Computed values

epitaxial SrHfO3 on Ge(001), with 0 added O atoms was studied in r²SCAN+rVV10 (remark: an idealized interface; not checked against measurements), where its relaxed-ion inverse interface capacitance equals 8.6 m²/F and its ΔEOT in the static (relaxed-ion) limit equals 3.0 angstrom.

Within r²SCAN+rVV10, C(110) (Fd-3m) grown on RuO2(100) (P4_2/mnm), which rearranged (remark: an idealized interface; this method failed its lab check) is found to have a relaxed-ion inverse interface capacitance of -4.0 m²/F and a ΔEOT in the static (relaxed-ion) limit of -1.4 angstrom.

Within r²SCAN+rVV10, CaZrO3(010) (Pnma) grown on Au(100) (Fm-3m) (remark: it rests on a soft mode; an idealized interface; this method failed its lab check) is found to have a relaxed-ion inverse interface capacitance of 0.3 m²/F and a ΔEOT in the static (relaxed-ion) limit of 0.1 angstrom.

Within r²SCAN+rVV10, P21/c La2Si2O7(001) on P4/mmm TiAl(001) (remark: an idealized interface; this method failed its lab check) is found to have a relaxed-ion inverse interface capacitance of -0.2 m²/F and a ΔEOT in the static (relaxed-ion) limit of -0.1 angstrom.

Within r²SCAN+rVV10, ZrSiO4(110) (I4_1/amd) grown on TiN(100) (Fm-3m) (remark: an idealized interface; this method failed its lab check) is found to have a relaxed-ion inverse interface capacitance of -0.4 m²/F and a ΔEOT in the static (relaxed-ion) limit of -0.1 angstrom.

ZrO2(110) (Pca2_1) grown on Ag(110) (Fm-3m) was studied in r²SCAN+rVV10 (remark: an idealized interface; this method failed its lab check), where its relaxed-ion inverse interface capacitance equals 1.2 m²/F and its ΔEOT in the static (relaxed-ion) limit equals 0.4 angstrom.

LaOBr(001) (P4/nmm) grown on CoSi2(110) (Fm-3m) was studied in r²SCAN+rVV10 (remark: an idealized interface; this method failed its lab check), where its relaxed-ion inverse interface capacitance equals 4.7 m²/F and its ΔEOT in the static (relaxed-ion) limit equals 1.6 angstrom.

LaOCl(001) (P4/nmm) grown on Au(100) (Fm-3m) was studied in r²SCAN+rVV10 (remark: an idealized interface; this method failed its lab check), where its relaxed-ion inverse interface capacitance equals 2.1 m²/F and its ΔEOT in the static (relaxed-ion) limit equals 0.7 angstrom.

Within r²SCAN+rVV10, LaAlO3(11-20) (R-3c) (distorted by relaxation) grown on CoSi2(110) (Fm-3m) (remark: an idealized interface; this method failed its lab check) is found to have a relaxed-ion inverse interface capacitance of -0.9 m²/F and a ΔEOT in the static (relaxed-ion) limit of -0.3 angstrom.

Si2N2O(010) (Cmc2_1) grown on Ti(10-10) (P6_3/mmc) was studied in r²SCAN+rVV10 (remark: an idealized interface; this method failed its lab check), where its relaxed-ion inverse interface capacitance equals -1.1 m²/F and its ΔEOT in the static (relaxed-ion) limit equals -0.4 angstrom.

HfO2(010) (Pbca) grown on Mo(100) (Im-3m) was studied in r²SCAN+rVV10 (remark: an idealized interface; this method failed its lab check), where its relaxed-ion inverse interface capacitance equals -0.8 m²/F and its ΔEOT in the static (relaxed-ion) limit equals -0.3 angstrom.

Within r²SCAN+rVV10, ZrO2(111) (Fm-3m) grown on Co(0001) (P6_3/mmc) (remark: it rests on a soft mode; an idealized interface; this method failed its lab check) is found to have a relaxed-ion inverse interface capacitance of -1.5 m²/F and a ΔEOT in the static (relaxed-ion) limit of -0.5 angstrom.